Calculated properties

- gaseous Ga(acac)2, name: bis(acetylacetonato)gallium: G0W0@ωB97X-D3(BJ)//ωB97X-D3(BJ) (remark: not checked against measurements) electron binding energy of occupied level 37, numbered downward from the highest with degenerate levels taken together 21.7 eV, electron binding energy of occupied level 38, numbered downward from the highest with degenerate levels taken together 23.0 eV, electron binding energy of occupied level 39, numbered downward from the highest with degenerate levels taken together 23.5 eV, electron binding energy of occupied level 40, numbered downward from the highest with degenerate levels taken together 23.7 eV, electron binding energy of occupied level 41, numbered downward from the highest with degenerate levels taken together 23.9 eV, electron binding energy of occupied level 42, numbered downward from the highest with degenerate levels taken together 24.7 eV